DFT results

Ag2AlBSe4 [I-4], electrons by r²SCAN+SOC -> Seebeck coefficient at 900 K and a carrier concentration of 1e+18 cm⁻³ -408 μV K⁻¹, Seebeck coefficient at 900 K and a carrier concentration of 1e+19 cm⁻³ -219 μV K⁻¹, Seebeck coefficient at 900 K and a carrier concentration of 1e+20 cm⁻³ -83 μV K⁻¹
arsenopyrite-type RhP2 [P2_1/c], holes by HSE06+SOC -> Seebeck coefficient at 900 K and a carrier concentration of 1e+18 cm⁻³ 430 μV K⁻¹, Seebeck coefficient at 900 K and a carrier concentration of 1e+19 cm⁻³ 466 μV K⁻¹, Seebeck coefficient at 900 K and a carrier concentration of 1e+20 cm⁻³ 286 μV K⁻¹, Seebeck coefficient at 900 K and a carrier concentration of 1e+21 cm⁻³ 115 μV K⁻¹